DFT results

Calculations on rock-salt CsH (Fm-3m) with an optimally tuned hybrid (PBE-based, with a spin-orbit correction) yield a computed difference between the minimum direct gap and the fundamental gap with the optimally tuned hybrid functional of 0.00 eV.